Calculated properties

1. monoclinic AuAsF₆ (#15): r2SCAN meta-GGA electron density of states mass 0.83 m_e, effective density of conduction states at 300 K 1.9e+19 per cm³, distance to the next conduction band 1.21 eV, hole mass 15 m_e, hole density of states mass 16 m_e, effective density of valence states at 300 K 1.6e+21 per cm³
2. trigonal ZnTa₂O₆ (#150): r2SCAN meta-GGA electron density of states mass 4.3 m_e, effective density of conduction states at 300 K 2.2e+20 per cm³, distance to the next conduction band 0.17 eV, hole mass 2.6 m_e, hole density of states mass 3.4 m_e, effective density of valence states at 300 K 1.6e+20 per cm³
3. MgBe2As2 (P-3m1): r2SCAN meta-GGA electron density of states mass 0.50 m_e, effective density of conduction states at 300 K 9e+18 per cm³, distance to the next conduction band 4.68 eV, hole mass 0.59 m_e, hole density of states mass 1.1 m_e, effective density of valence states at 300 K 2.7e+19 per cm³
4. triclinic PbFe₂(P₂O₇)₂ (#2): r2SCAN+U electron density of states mass 7.5 m_e, effective density of conduction states at 300 K 5.1e+20 per cm³, distance to the next conduction band of its spin 0.08 eV, distance to the conduction bottom of the other spin 0.17 eV, hole mass 4.1 m_e, hole density of states mass 3.4 m_e